trigonal Ga$_{2}$Al$_{4}$N$_{3}$P$_{3}$ (space group #156), tin-on-gallium substitution (4-fold site), 1 out of 8 by HSE06 hybrid DFT -> theoretical highest occupied to lowest unoccupied eigenvalue gap 0.000 eV, theoretical max. energy gap near E$_{F}$ 0.218 eV
monoclinic ScMoO$_{4}$F(0 0 1) surface (space group #12), slab thickness = 14.8 Å by r2SCAN meta-GGA -> γ$_{surf}$ 0.45 J m⁻²
RuPtO4 (space group P21/c), (010) surface, 6.7 Å film by HSE06 hybrid DFT -> E$_{vac}$ − E$_{F}$ 6.48 eV
monoclinic TaSn$_{3}$S$_{2}$Se$_{6}$ (space group #10), 2D slab, 1-layer slab by TM (remark: doubtful: it includes the strain energy of another functional's geometry) -> formation enthalpy -0.50 eV/atom
ZrS2 (space group R-3m) by DFT-LDA -> volume 21.3 Å³/atom
monoclinic Y$_{2}$Cu$_{2}$O$_{5}$(0 1 0) surface (space group #12), slab thickness = 7.8 Å by DFT (PBEsol) -> γ$_{surf}$ 1.18 J m⁻²
CrPO5 (space group P4/n), sheet, 2 layers by rVV10 -> theoretical energy gap 1.25 eV
monoclinic PtSeO$_{3}$ (space group #11) by DFT-LDA (remark: doubtful: it includes the strain energy of another functional's geometry) -> formation enthalpy -0.77 eV/atom